Simulation summary

Within DFT (PBEsol), hexagonal SrO (strontium oxide) (space group P63/mmc) (P63/mmc before relaxation) is found to have a lowest optical phonon at the zone centre (negative if imaginary) of 124.7 cm⁻¹, a mean electronic relative permittivity of 3.421, a long-wavelength refractive index (mean over directions) of 1.850 and a birefringence (extraordinary less ordinary index) of 0.015. Experimentally, SrO (rock-salt, Fm-3m) has an electronic permittivity of 3.2 and a refractive index of 1.87 (at 589 nm). Within r2SCAN meta-GGA, tetragonal SrIr2In2 (space group I4/mmm) is found to have a lowest optical phonon at the zone centre (negative if imaginary) of 78.14 cm⁻¹. Within PET-OMat-S+D3(BJ) (machine-learned potential), triclinic CdGaAlSeS2Te (space group P1) is found to have a lowest optical phonon at the zone centre (negative if imaginary) of 61.05 cm⁻¹. monoclinic Pd2Cl5F3 (space group Cm) (-1.2% (001) biaxial strain) was studied in r2SCAN meta-GGA, where its lowest optical phonon at the zone centre (negative if imaginary) equals 64.65 cm⁻¹. Within r2SCAN meta-GGA, RhBiSe (space group P213) (at 10 GPa) is found to have a lowest optical phonon at the zone centre (negative if imaginary) of 83.54 cm⁻¹. Ti2NiAu (space group P4mm) (+2.4% biaxial strain in the (100) plane) was studied in MACE-MPA-0 (machine-learned potential), where its lowest optical phonon at the zone centre (negative if imaginary) equals 105.7 cm⁻¹. Fe3Pt3Sb2As (space group P-6) (on the lattice of Fe3Ni3Sb2As) was studied in r2SCAN meta-GGA, where its lowest optical phonon at the zone centre (negative if imaginary) equals -65.80 cm⁻¹. Within DFT (PBEsol), hexagonal Ta2Sn (space group P63/mmc) is found to have a lowest optical phonon at the zone centre (negative if imaginary) of -71.47 cm⁻¹.